Computed values

Q: What does rev-vdW-DF2 on r2SCAN+rVV10 geometries give for lone hafnium atom on a free-standing one-layer 1T-TiS₂ membrane with one missing S atom in the top face (remark: the same calculation in r2SCAN+rVV10 missed its lab check; the atom pulls one of the sheet's from its place)?
A: The binding strength at the deepest site, measured from the isolated atom (positive if bound) is 6.42 eV, the energy of the transition state for crossing the sheet, with the free atom as zero is -5.29 eV, the energy change from an adatom on the pristine sheet to the most stable site is 0.25 eV and the transition-state energy for passing through the sheet, relative to an adatom on the pristine sheet is 1.37 eV.

Q: What does r2SCAN+rVV10 give for RuO₄ on the bare (0001) facet of hexagonal La₂O₃ (undissociated, 0.83 molecules/nm²)?
A: The E_def,surf is 0.19 eV, the ΔE_def of the adsorbate is 0.96 eV, the interaction energy between the deformed adsorbate and the deformed surface is -2.44 eV, the nonlocal dispersion contribution to the adsorption energy is -0.35 eV, the ΔZPE_ads is 0.01 eV and the highest harmonic wavenumber of the adsorbate is 922 cm⁻¹.

Task: estimate the LAK with a full core hole on r2SCAN geometries result for an O atom (neighbours Ga at 1.88 Å (which has 4 O), In at 2.12 Å (5 O), In at 2.24 Å (6 O), In at 2.65 Å (6 O)) in a-InGaZnO (In:Ga:Zn = 2:1:1) (quenched structure 6, no defects, broadening of 1 eV, energy axis shifted so the ZnO peak matches experiment) (remark: such values missed their lab check; a learned potential made the glass).
Answer: E_onset (O K-edge, σ = 0.25 Mb) 531.62 eV, centroid energy of the O K-edge absorption spectrum between 528 and 548 eV 538.40 eV, X-ray absorption peak energy Ep (O K edge, 1st of 4 peaks) 534.3 eV, O K-edge NEXAFS peak energy (2nd peak out of 4) 538.2 eV, O K-edge absorption peak energy (3rd of 4 peaks) 543.7 eV and photon energy of the 4th of 4 absorption maxima at the oxygen K edge 546.7 eV

Q: What does transition-state theory on r2SCAN+rVV10 give for a single Al adatom on monolayer h-BN under 3% of biaxial tension (remark: this method missed its lab check on barriers; only a scale, as the barrier is under 3 kT)?
A: The hop frequency per pathway in the easiest direction at 25 °C is 2.5e+11 s⁻¹, the hop frequency per pathway in the easiest direction at 100 °C is 4.4e+11 s⁻¹, the hop frequency per pathway in the easiest direction at 250 °C is 8.4e+11 s⁻¹ and the hop frequency per pathway in the easiest direction at 400 °C is 1.2e+12 s⁻¹.